ωB97M-V//ωB97X-D3(BJ) predicts that the gas-phase dissociation Mo(NMe2)⁺ → Mo⁺ + NMe2 (remark: not checked against measurements) has an energy of dissociation at 0 K of 2.96 eV.
ωB97M-V//ωB97X-D3(BJ) predicts that the gas-phase dissociation SiH(OMe)2⁻ → Si(OMe)2 + H⁻ (remark: not checked against measurements) has an energy of dissociation at 0 K of 2.16 eV.